Computed values

formula, system, theory, remark, "log10(k_1/s⁻¹), forward step, T = 200 °C", "log10(k_1/s⁻¹), forward step, T = 300 °C", "log10(k_1/s⁻¹), forward step, T = 400 °C"
reaction Ru(cymene)(chd)* → Ru(chd)* + cymene* on Ru(0001) precovered with 3.8 NH per nm², "1.59 nm² cell, chd: 1,3-cyclohexadiene, cymene: p-cymene", harmonic transition-state theory on RPBE//rev-vdW-DF2, "DFT didn't follow the whole path; the saddle is mainly another motion than the bond's breaking; may be too fast, as any rise to the separated fragments isn't counted; the reactant is unbound in this method, so this means little", -11.8, -7.6, -4.6